Simulation summary

crystal  case  method  Ti–O (ligand phenolic) Wiberg bond order  Ti–oxo bond order (Wiberg)  Ti–O<sub>w</sub> Wiberg bond index (min)  largest Ti–O(water) Wiberg bond index
[TiO(C<sub>9</sub>H<sub>7</sub>NO)(H<sub>2</sub>O)<sub>4</sub>]2+ cation in aqueous media  distorted octahedral, singlet, ligand bound by 1 phenolic O, protonated at ring N; ligand, in any protonation state: 8-hydroxyquinolinate  ωB97M-V/SMD//B3LYP-D4 with no outer waters  0.78  2.00  0.12  0.36